Simulation summary

We ran r2SCAN meta-GGA on a randomly mixed alloy of LaIn<sub>x</sub>Sc<sub>1−x</sub>O<sub>3</sub> (x = 0.5) in Pnma and found that its average In–O nearest-neighbor distance is 2.16 Å and its average Sc–O nearest-neighbor distance is 2.11 Å.
When a randomly mixed alloy of Cu<sub>3</sub>V<sub>1.5</sub>As<sub>0.5</sub>O<sub>8</sub> in P-1 is calculated with r2SCAN meta-GGA, the average V–O nearest-neighbor distance is 1.72 Å and the average As–O nearest-neighbor distance is 1.70 Å.
We ran r2SCAN meta-GGA on a random alloy of Cu2Zn0.25Mn0.75SiSe4 in Pmn21 and found that its average Zn–Se nearest-neighbor distance is 2.48 Å and its average Mn–Se nearest-neighbor distance is 2.54 Å.
We ran r²SCAN+U on a randomly mixed alloy of Ni<sub>x</sub>Mg<sub>1−x</sub>PdF<sub>6</sub> (x = 0.25) in R-3 and found that its average Ni–F nearest-neighbor distance is 1.99 Å and its average Mg–F nearest-neighbor distance is 1.99 Å.